Computed values

- bare m-HfO2(-111) surface, C atom (bonded to 3 H and N; C-N 1.46 Å) of intact adsorbed Zr(NMe2)4, coverage 0.76 per nm²: r²SCAN ΔSCF on r²SCAN+rVV10 geometries (remark: its lab check passed, but had no case like this) C 1s binding energy (referenced to the vacuum level of the adsorbate-free surface, calibrated to one measured line) 290.86 eV
- pristine α-Al2O3(1-102), C atom (in C2H3O2; bonded to 3 H and C) of reacted acetic acid (split into C2H3O2 (on Al) and H (on O)), coverage 0.82 per nm²: HSE06 ΔSCF on r²SCAN+rVV10 geometries (remark: other products may be lower) C 1s binding energy (referenced to the vacuum level of the adsorbate-free surface, calibrated to one measured line) 290.88 eV
- α-cristobalite SiO2 (101) with silanol number αOH = 4.9 nm⁻² (single silanols), C atom (in C4H11O2Si; bonded to 3 H and C; one of 2 alike) of the adsorbed product of the step O-Si(OEt)3* → O-SiH(OEt)2* + MeCH=O (earlier: Si(OEt)4 binds at O-H and loses OEt as EtOH), coverage 0.61 per nm²: r²SCAN ΔSCF on r²SCAN+rVV10 geometries (remark: its lab check passed, but had no case like this; the product may have lower forms) C 1s binding energy (referenced to the vacuum level of the adsorbate-free surface, calibrated to one measured line) 290.57 eV